Computed values

Crystal & Method & Remark & Result \\
\hline
crystalline Ir on amorphous Al2O3 with 2 O/nm² between them & r²SCAN with HSE06 band edges & a learned potential made the glass; doubtful & barrier height Φ_Bp 2.971 eV \\
Ta3Zr/alumina & r²SCAN with HSE06 band edges & a learned potential made the glass; doubtful & barrier height Φ_Bp 4.617 eV \\
amorphous Y0.5Zr0.5O1.5N0.17 on GaN & r²SCAN with hybrid band edges & a learned potential made the glass & valence-band offset ΔE_v (hole barrier) 0.664 eV \\
Nb on amorphous SiO2 & r²SCAN with HSE06 band edges & a learned potential made the glass; doubtful & barrier height Φ_Bp 5.265 eV \\
bismuth oxychloride monolayer on a nickel disilicide (111) electrode & r²SCAN+rVV10 with HSE06 band edges & this method failed a lab check: a barrier's change between two contacts, against spectra & barrier height Φ_Bp 3.628 eV \\
largely disordered AlLu/hafnium oxide, with 4.5 O/nm² at the interface & r²SCAN with HSE06 band edges & a learned potential made the glass; doubtful & barrier height Φ_Bp 4.51 eV \\
amorphous Nb0.9In0.1O2.4 on 4H-SiC & r²SCAN with hybrid band edges & a learned potential made the glass & valence-band offset ΔE_v (hole barrier) 2.291 eV \\
crystalline palladium/zirconia, with 4.5 O/nm² at the interface & r²SCAN with HSE06 band edges & a learned potential made the glass; doubtful & barrier height Φ_Bp 1.957 eV \\
Sc3Hf/silica & r²SCAN with HSE06 band edges & a learned potential made the glass; doubtful & barrier height Φ_Bp 5.883 eV \\
Tc3Ni on amorphous ZrO2 & r²SCAN with HSE06 band edges & a learned potential made the glass; doubtful & barrier height Φ_Bp 3.646 eV \\
Zr0.9Hf0.1O2 gate dielectric on gallium nitride & r²SCAN with hybrid band edges & a learned potential made the glass & valence-band offset ΔE_v (hole barrier) 1.056 eV \\
Ta3La/alumina & r²SCAN with HSE06 band edges & a learned potential made the glass; doubtful & barrier height Φ_Bp 4.989 eV \\
CrNi/hafnium oxide & r²SCAN with HSE06 band edges & a learned potential made the glass; doubtful & barrier height Φ_Bp 3.666 eV \\
Y3Mo/silica & r²SCAN with HSE06 band edges & a learned potential made the glass; doubtful & barrier height Φ_Bp 6.165 eV \\
Mg0.8Si0.2O0.87N0.22 gate dielectric on 4H-SiC & r²SCAN with hybrid band edges & a learned potential made the glass & valence-band offset ΔE_v (hole barrier) 1.279 eV \\
largely disordered Zn3Al/hafnium oxide, with 4.5 O/nm² at the interface & r²SCAN with HSE06 band edges & a learned potential made the glass; doubtful & barrier height Φ_Bp 3.912 eV \\
largely disordered HfLa/zirconia, with 7 O/nm² at the interface & r²SCAN with HSE06 band edges & a learned potential made the glass; doubtful & barrier height Φ_Bp 4.488 eV \\
BO0.91N0.39 gate dielectric on 4H-SiC & r²SCAN with hybrid band edges & a learned potential made the glass & valence-band offset ΔE_v (hole barrier) 1.243 eV \\
lead iodide monolayer on a platinum(111) electrode & r²SCAN+rVV10 with HSE06 band edges & this method failed a lab check: a barrier's change between two contacts, against spectra & barrier height Φ_Bp 2.051 eV \\
crystalline Au3Ta/hafnium oxide, with 7 O/nm² at the interface & r²SCAN with HSE06 band edges & a learned potential made the glass; doubtful & barrier height Φ_Bp 2.491 eV \\
crystalline Au3Cu/zirconia, with 4.5 O/nm² at the interface & r²SCAN with HSE06 band edges & a learned potential made the glass; doubtful & barrier height Φ_Bp 1.851 eV \\
largely disordered BaHf on amorphous HfSiO4 & r²SCAN with HSE06 band edges & a learned potential made the glass; doubtful & barrier height Φ_Bp 5.245 eV \\
Pt3Ir on amorphous Al2O3 & r²SCAN with HSE06 band edges & a learned potential made the glass; doubtful & barrier height Φ_Bp 3.033 eV \\
Hf2Y2O7 gate dielectric on 4H-SiC & r²SCAN with hybrid band edges & a learned potential made the glass & valence-band offset ΔE_v (hole barrier) 2.525 eV \\
crystalline HfTaN2/zirconia, with 2 O/nm² at the interface & r²SCAN with HSE06 band edges & a learned potential made the glass; doubtful & barrier height Φ_Bp 4.084 eV \\
largely disordered Mg3Ru/zirconia, with 4.5 O/nm² at the interface & r²SCAN with HSE06 band edges & a learned potential made the glass; doubtful & barrier height Φ_Bp 4.291 eV \\
Cu3Hf on amorphous ZrO2 & r²SCAN with HSE06 band edges & a learned potential made the glass; doubtful & barrier height Φ_Bp 4.045 eV \\
BiNi/zirconia & r²SCAN with HSE06 band edges & a learned potential made the glass; doubtful & barrier height Φ_Bp 3.678 eV \\
crystalline Mo3Zr on amorphous Al2O3 with 7 O/nm² between them & r²SCAN with HSE06 band edges & a learned potential made the glass; doubtful & barrier height Φ_Bp 4.061 eV \\
Al3Ru on amorphous SiO2 & r²SCAN with HSE06 band edges & a learned potential made the glass; doubtful & barrier height Φ_Bp 5.352 eV \\
amorphous Y0.9Zn0.1O1.45 on GaN & r²SCAN with hybrid band edges & a learned potential made the glass & valence-band offset ΔE_v (hole barrier) 1.021 eV \\
epitaxial barium oxide gate dielectric on silicon(001), with 0 added O atoms & r²SCAN with HSE06 band edges & this method failed its lab check & valence-band offset ΔE_v (hole barrier) 2.10 eV; IPE barrier Φ_e 1.05 eV \\